First-principles data

PET-OMat-S (machine-learned potential) gives CaNi2Cu4 (space group I4/mmm) an average volume per atom of 13.7 A^3/atom.

MACE-MPA-0 (machine-learned potential) predicts that Ti2CoNiSi2 (space group Pmc21) has an average volume per atom of 13.2 A^3/atom.

DFT (PBEsol) gives Rb2CaZn2Se4 (space group C2/m) an average volume per atom of 27.2 A^3/atom.

PET-OMAD-S (machine-learned potential) gives Y2ScZn (space group P4mm) an average volume per atom of 24.6 A^3/atom.

DFT (PBEsol) gives KTlCl2 (space group Fm-3m) an average volume per atom of 26.4 A^3/atom.

SG4 gives Nb3Cu2Al4 (space group C2/m) an average volume per atom of 15.2 A^3/atom.

rVV10 gives GaAl3N3Sb (space group P3m1) an average volume per atom of 15.0 A^3/atom.

r2SCAN+SOC predicts that La2Y3 (space group R-3m) has an average volume per atom of 34.6 A^3/atom.

BLYP gives Ca3La4 (space group I4/mmm) an average volume per atom of 41.0 A^3/atom.

r2SCAN+D3(BJ) predicts that ZrSn4S10 (space group C2/m) has an average volume per atom of 23.1 A^3/atom.

r2SCAN meta-GGA gives Ni3GeSe4 (space group Amm2) an average volume per atom of 19.7 A^3/atom.

r2SCAN+rVV10 gives Y2Fe3Al (space group P63/mmc) an average volume per atom of 17.4 A^3/atom.